formula	system	method	remark	result
a-In–Ga–Zn–O with cation ratio In:Ga:Zn = 5:1:3	In atom (bonded to 5 O; to 6 O without the defect; 2.93 Å from the defect) at interstitial H (charge -1; as H on metal; nearest metals In at 1.8 Å, In at 2.0 Å, Zn at 2.5 Å, Zn at 2.7 Å and In at 2.9 Å)	HSE06 on r2SCAN geometries	such values missed their lab check, which had only other elements; a learned potential made the glass; usually not the lowest form at this charge	¹¹⁵In quadrupole coupling C_Q (eQV_zz/h) -280 MHz
gas-phase dissociative ionization e⁻ + Sn(MeCp)2 → Sn(MeCp) + MeCp⁺ + 2 e⁻	-	PBE0-D3(BJ)//ωB97X-D3(BJ)	not checked against measurements; a ground state's spin is unsure	thermodynamic threshold energy at 0 K 10.53 eV